| crystal | space group | system | method | remark | planar fault energy [mJ/m²] |
|---|---|---|---|---|---|
| GaAs | F4̄3m, no. 216 | intrinsic SF on (111), p-type, carrier concentration 2×10²⁰ cm⁻³ | PBEsol on r2SCAN geometries | not checked against measurements | 48.0 |
| Ge | P63/mmc | inclusion of four cubically stacked layers on (0001), both faces together | LDA on r2SCAN geometries | not checked against measurements | -156 |